Computed values

DFT (r2SCAN) run on NbCoP (Pnma, No. 62), (010) surface, 5.4 Å film finished: mean density of states in a window of roughly ±0.2 eV centred on EF = 0.909 states/eV per atom
DFT (r2SCAN) run on LaFeIrSi2 (I-4m2), (100) surface, 8.1 Å film finished: mean density of states in a window of roughly ±0.2 eV centred on EF = 0.498 states/eV per atom, spin polarization near EF = -11.94 %, largest atomic spin magnetic moment = 2.435 Bohr magnetons
hybrid DFT (HSE06) run on Pt2AgB (R3m, No. 160), (11-20) surface, 4.5 Å film (remark: doubtful) finished: mean density of states in a window of roughly ±0.2 eV centred on EF = 0.335 states/eV per atom
DFT (r2SCAN) run on AuIn (Cmcm), (001) surface, 10.7 Å film finished: mean density of states in a window of roughly ±0.2 eV centred on EF = 0.368 states/eV per atom
r²SCAN+rVV10 run on La5Ag4Cu (P4/mmm, No. 123), (101) surface, 14.5 Å film finished: mean density of states in a window of roughly ±0.2 eV centred on EF = 0.878 states/eV per atom
DFT-LDA run on Hf5Ga (Cmmm) finished: mean density of states in a window of roughly ±0.2 eV centred on EF = 1.061 states/eV per atom
DFT (PBEsol) run on La3NiSi3 (Imm2, No. 44) finished: mean density of states in a window of roughly ±0.2 eV centred on EF = 0.811 states/eV per atom
BEEF-vdW run on Mg4PdZn2, thin (0001)-oriented layer, about 7 Å thick (on the ordered crystal's own axes) finished: mean density of states in a window of roughly ±0.2 eV centred on EF = 0.450 states/eV per atom
DFT (r2SCAN) run on HfPdCu (I4mm), (100) surface, 8.4 Å film finished: mean density of states in a window of roughly ±0.2 eV centred on EF = 0.683 states/eV per atom
hybrid DFT (HSE06) run on Pd6CuAs (I4/mmm), (100) surface, 4.0 Å film (remark: doubtful) finished: mean density of states in a window of roughly ±0.2 eV centred on EF = 0.397 states/eV per atom
optPBE-vdW run on Cu2SnP2 (P-3m1, No. 164), (11-20) surface, 5.7 Å film finished: mean density of states in a window of roughly ±0.2 eV centred on EF = 0.573 states/eV per atom
DFT (r2SCAN) run on BaPt2In (P63/mmc, No. 194), (11-20) surface, 11.6 Å film (remark: doubtful) finished: mean density of states in a window of roughly ±0.2 eV centred on EF = 0.496 states/eV per atom
hybrid DFT (HSE06) run on MnPdS2 (R-3m, No. 166), (11-20) surface, 4.7 Å film finished: mean density of states in a window of roughly ±0.2 eV centred on EF = 0.159 states/eV per atom, spin polarization near EF = 62.25 %, largest atomic spin magnetic moment = 4.224 Bohr magnetons
DFT-LDA run on Hf2ZrSe4Te2 (Cm, No. 8), 2D slab, 2 layers finished: mean density of states in a window of roughly ±0.2 eV centred on EF = 0.146 states/eV per atom
DFT (r2SCAN) run on Ti2Co2Cu (P4/mbm, No. 127), (101) surface, 10.5 Å film finished: mean density of states in a window of roughly ±0.2 eV centred on EF = 0.691 states/eV per atom
DFT (r2SCAN) run on VPd5 (Cmmm, No. 65) finished: mean density of states in a window of roughly ±0.2 eV centred on EF = 0.974 states/eV per atom, spin polarization near EF = 48.98 %, largest atomic spin magnetic moment = 1.642 Bohr magnetons
HSEsol run on TiMoAl2 (Imm2, No. 44), (100) surface, 12.2 Å film finished: mean density of states in a window of roughly ±0.2 eV centred on EF = 0.444 states/eV per atom
PBEsol+SOC run on D022 VPd3 (I4/mmm) (remark: not the ground state) finished: mean density of states in a window of roughly ±0.2 eV centred on EF = 0.836 states/eV per atom, largest atomic spin magnetic moment = 0.356 Bohr magnetons, maximum absolute local orbital moment = 0.007 Bohr magnetons
r²SCAN+SOC run on Y6ZnSe5 (C2/m, No. 12), (010) surface, 6.1 Å film finished: mean density of states in a window of roughly ±0.2 eV centred on EF = 0.529 states/eV per atom
SG4 run on Pt5Ag4 (I4/mmm, No. 139), (100) surface, 8.5 Å film finished: mean density of states in a window of roughly ±0.2 eV centred on EF = 1.021 states/eV per atom
DFT (r2SCAN) run on Y3AgZn2 (P4/mmm, No. 123), (110) surface, 10.0 Å film finished: mean density of states in a window of roughly ±0.2 eV centred on EF = 0.881 states/eV per atom
hybrid DFT (HSE06) run on Pd3In (Pmmn), (100) surface, 6.9 Å film finished: mean density of states in a window of roughly ±0.2 eV centred on EF = 0.316 states/eV per atom
DFT-LDA run on NiAs-type NbS, (10-10) surface, 14.1 Å film finished: mean density of states in a window of roughly ±0.2 eV centred on EF = 0.667 states/eV per atom
HISS+SOC run on SbP (P-1, No. 2), 2D slab, 2 layers finished: mean density of states in a window of roughly ±0.2 eV centred on EF = 0.108 states/eV per atom
DFT (PBEsol) run on La3Ni2N3P2 (I4/mmm, No. 139), (100) surface, 5.7 Å film finished: mean density of states in a window of roughly ±0.2 eV centred on EF = 0.502 states/eV per atom
BEEF-vdW run on ScNiAl4 (P21/m), (110) surface, 11.4 Å film finished: mean density of states in a window of roughly ±0.2 eV centred on EF = 0.464 states/eV per atom
DFT-LDA run on ZrTiAg (P4/nmm), (001) surface, 9.3 Å film finished: mean density of states in a window of roughly ±0.2 eV centred on EF = 1.266 states/eV per atom
DFT (PBEsol) run on ZrAgAl (P63/mmc, No. 194) finished: mean density of states in a window of roughly ±0.2 eV centred on EF = 0.818 states/eV per atom, VRH shear modulus G = 58.46 GPa, Hill Young's modulus EH = 150.2 GPa, c11 = 220.7 GPa, c12 = 79.20 GPa, c13 = 82.92 GPa
hybrid DFT (HSE06) run on CoCu (R-3m), (10-11) surface, 8.5 Å film (remark: doubtful: the cells may be in different spin or electronic states, so their differences needn't come from the stated change) finished: mean density of states in a window of roughly ±0.2 eV centred on EF = 0.299 states/eV per atom, spin polarization near EF = -24.31 %
hybrid DFT (HSE06) run on Ba8ZnGa2 (C2/m, No. 12), (010) surface, 8.6 Å film finished: mean density of states in a window of roughly ±0.2 eV centred on EF = 1.064 states/eV per atom
hybrid DFT (HSE06) run on Zr3C (R-3m, No. 166), (11-20) surface, 4.9 Å film finished: mean density of states in a window of roughly ±0.2 eV centred on EF = 0.837 states/eV per atom
DFT (r2SCAN) run on Rb2PdPtO4 (Amm2, No. 38) finished: mean density of states in a window of roughly ±0.2 eV centred on EF = 0.729 states/eV per atom